DFT results

amorphous InGaZnO<sub>4</sub> quenched at 3 K/ps, O atom (neighbours Ga at 1.90 Å (which has 4 O), In at 2.20 Å (7 O), In at 2.21 Å (6 O), In at 2.57 Å (6 O); 3.27 Å from the defect) at an O vacancy (charge 0; the missing O was bonded to 2 Ga and 1 Zn; nearest metals Ga at 1.4 Å, Zn at 1.4 Å, Ga at 2.1 Å, Zn at 3.5 Å and Zn at 3.6 Å) | r²SCAN (remark: such values missed their lab check; a learned potential made the glass) | C_Q (e²qQ/h) of ¹⁷O 1.46 MHz | quadrupolar asymmetry 0.65